Simulation summary

At the r²SCAN+rVV10 level, the Mössbauer hyperfine parameters of 119Sn in Ca1 S5 Sn2 in P-1, No. 2 shows an average Mössbauer isomer shift (IS) referenced to CaSnO3 or SnO2 of 1.29 mm/s. According to r²SCAN, the Mössbauer hyperfine parameters of 119Sn in Cu1 Mg1 P4 Sn2 in I-4, No. 82 has an average Mössbauer isomer shift (IS) referenced to CaSnO3 or SnO2 of 1.71 mm/s. According to r²SCAN, the Mössbauer hyperfine parameters of 119Sn in Cu3 La2 Ru1 Sn4 in P-4m2, No. 115 has an average Mössbauer isomer shift (IS) referenced to CaSnO3 or SnO2 of 1.79 mm/s. According to r²SCAN, the 119Sn Mössbauer spectrum of YPdSn2 in P4/nmm has an average Mössbauer isomer shift (IS) referenced to CaSnO3 or SnO2 of 2.10 mm/s. According to r²SCAN+rVV10, the Mössbauer hyperfine parameters of 119Sn in Ba1 Sb2 Sn4 in R-3m, No. 166 has an average Mössbauer isomer shift (IS) referenced to CaSnO3 or SnO2 of 2.93 mm/s. According to r²SCAN, the Mössbauer hyperfine parameters of 119Sn in Co1 Pd2 Sn6 in P2_1/c, No. 14 has an average Mössbauer isomer shift (IS) referenced to CaSnO3 or SnO2 of 2.29 mm/s. According to r²SCAN, the Mössbauer hyperfine parameters of 119Sn in Ca3 Sn4 Zn4 in Immm, No. 71 has an average Mössbauer isomer shift (IS) referenced to CaSnO3 or SnO2 of 1.85 mm/s. At the r²SCAN level, the Mössbauer hyperfine parameters of 119Sn in Al2 Ca3 Sn3 in Pnma, No. 62 shows an average Mössbauer isomer shift (IS) referenced to CaSnO3 or SnO2 of 1.87 mm/s. According to r²SCAN, the Mössbauer hyperfine parameters of 119Sn in Ca2 Sn3 in P4/mbm, No. 127 has an average Mössbauer isomer shift (IS) referenced to CaSnO3 or SnO2 of 2.27 mm/s. According to r²SCAN, the 119Sn Mössbauer spectrum of Ba2AgAu4Sn3 in P-4m2 has an average Mössbauer isomer shift (IS) referenced to CaSnO3 or SnO2 of 1.97 mm/s. According to r²SCAN+rVV10, the 119Sn Mössbauer spectrum of InSnSb in R3m has an average Mössbauer isomer shift (IS) referenced to CaSnO3 or SnO2 of 2.60 mm/s. According to r²SCAN, the 119Sn Mössbauer spectrum of Sr3Cu2Sn7 in Cmmm has an average Mössbauer isomer shift (IS) referenced to CaSnO3 or SnO2 of 2.28 mm/s. According to r²SCAN+rVV10, the Mössbauer hyperfine parameters of 119Sn in Se1 Sn3 Te2 in Immm, No. 71 has an average Mössbauer isomer shift (IS) referenced to CaSnO3 or SnO2 of 3.53 mm/s. At the r²SCAN level, the Mössbauer hyperfine parameters of 119Sn in Ba2 Sn7 in R-3m, No. 166 shows an average Mössbauer isomer shift (IS) referenced to CaSnO3 or SnO2 of 2.66 mm/s. According to r²SCAN, the 119Sn Mössbauer spectrum of SrAu2Sn3 in C2/m has an average Mössbauer isomer shift (IS) referenced to CaSnO3 or SnO2 of 2.30 mm/s. At the r²SCAN level, the Mössbauer hyperfine parameters of 119Sn in Ni1 Pd3 Sn6 in P2_1/c, No. 14 shows an average Mössbauer isomer shift (IS) referenced to CaSnO3 or SnO2 of 2.18 mm/s. According to r²SCAN, the Mössbauer hyperfine parameters of 119Sn in Au7 Sn5 in P-1, No. 2 has an average Mössbauer isomer shift (IS) referenced to CaSnO3 or SnO2 of 2.53 mm/s. At the r²SCAN level, the Mössbauer hyperfine parameters of 119Sn in Ba1 Sn3 Y1 in Cmcm, No. 63 shows an average Mössbauer isomer shift (IS) referenced to CaSnO3 or SnO2 of 2.13 mm/s. At the r²SCAN level, the Mössbauer hyperfine parameters of 119Sn in Ag1 Sn2 Sr1 in Cmcm, No. 63 shows an average Mössbauer isomer shift (IS) referenced to CaSnO3 or SnO2 of 2.05 mm/s. According to r²SCAN, the Mössbauer hyperfine parameters of 119Sn in Ga1 Mg6 Sn5 in P2/m, No. 10 has an average Mössbauer isomer shift (IS) referenced to CaSnO3 or SnO2 of 2.42 mm/s. At the r²SCAN level, the Mössbauer hyperfine parameters of 119Sn in C3 Hf2 Sn3 Zr4 in C2/c, No. 15 shows an average Mössbauer isomer shift (IS) referenced to CaSnO3 or SnO2 of 2.05 mm/s. At the r²SCAN+rVV10 level, the Mössbauer hyperfine parameters of 119Sn in ordered SnTe0.5Se1.5 in Pm, No. 6 shows an average Mössbauer isomer shift (IS) referenced to CaSnO3 or SnO2 of 1.47 mm/s. At the r²SCAN level, the 119Sn Mössbauer spectrum of Er3Cu4Sn4 in C2/m shows an average Mössbauer isomer shift (IS) referenced to CaSnO3 or SnO2 of 1.67 mm/s. At the r²SCAN level, the Mössbauer hyperfine parameters of 119Sn in KTP-type KSnO(PO4) shows an average Mössbauer isomer shift (IS) referenced to CaSnO3 or SnO2 of 0.02 mm/s. At the r²SCAN+rVV10 level, the Mössbauer hyperfine parameters of 119Sn in Ba1 Bi2 Sn6 in C2/m, No. 12 shows an average Mössbauer isomer shift (IS) referenced to CaSnO3 or SnO2 of 2.50 mm/s. At the r²SCAN level, the Mössbauer hyperfine parameters of 119Sn in Mn5 Ni8 Sn3 in R-3m, No. 166 shows an average Mössbauer isomer shift (IS) referenced to CaSnO3 or SnO2 of 1.27 mm/s. According to r²SCAN, the Mössbauer hyperfine parameters of 119Sn in La2 Rh4 Sn3 Y1 in P-4m2, No. 115 has an average Mössbauer isomer shift (IS) referenced to CaSnO3 or SnO2 of 1.66 mm/s. According to r²SCAN, the Mössbauer hyperfine parameters of 119Sn in La4 Pd2 Sn5 in C2/m, No. 12 has an average Mössbauer isomer shift (IS) referenced to CaSnO3 or SnO2 of 1.94 mm/s. According to r²SCAN, the 119Sn Mössbauer spectrum of BaIrSn3 in I4mm has an average Mössbauer isomer shift (IS) referenced to CaSnO3 or SnO2 of 2.10 mm/s. According to r²SCAN, the Mössbauer hyperfine parameters of 119Sn in Ag1 Rh3 Sn4 Sr2 in P-4m2, No. 115 has an average Mössbauer isomer shift (IS) referenced to CaSnO3 or SnO2 of 1.78 mm/s. According to r²SCAN, the Mössbauer hyperfine parameters of 119Sn in Ba2 In1 Rh4 Sn3 in P-4m2, No. 115 has an average Mössbauer isomer shift (IS) referenced to CaSnO3 or SnO2 of 1.82 mm/s. At the r²SCAN level, the Mössbauer hyperfine parameters of 119Sn in Li4 Ni3 O16 Sn2 Ti3 in P1, No. 1 shows an average Mössbauer isomer shift (IS) referenced to CaSnO3 or SnO2 of 0.20 mm/s.